Formula; Case; Functional; Remark; net per-cycle Ir growth at 100 °C [atoms/nm²]; net per-cycle Ir growth at 200 °C [atoms/nm²]
thermal Ir ALD on Ir(100) (Ir(hfac)(CO)2/purge/NH3/purge); doses: 10 Pa for 2 s then 100 Pa for 10 s, with 5 s purges, hfac: hexafluoroacetylacetonate; a mean-field microkinetic model on optB88-vdW//rev-vdW-DF2 (worse than guessing on published processes); "this model missed its lab check; the model has no sink for the precursor's carbon, so any that stays limits growth; no growth of Ir, with solid C favoured; that may be false, as this functional puts deposition too far uphill"; 0.00; 0.00